Calculated properties

At the DD-PBE0 on HSE06 geometries level, Hf on Y's site next to Zr on Y's site in cubic Y2O3 [Ia-3] (charge +1, spin 1/2, on the Y site with 6 O at a mean 2.28 Å and the Y site with 6 O at a mean 2.28 Å, about C1 symmetry, nucleus: Y with 6 O at 2.24 to 2.36 Å, 3.83 Å from the atom with the most spin) (remark: hardly checked against measurements for such a metal; the isotropic part lacks core polarization) shows an A_iso(⁸⁹Y) of -5.49 MHz and an anisotropic ⁸⁹Y hyperfine parameter b (A∥ = a + 2b) of -1.75 MHz.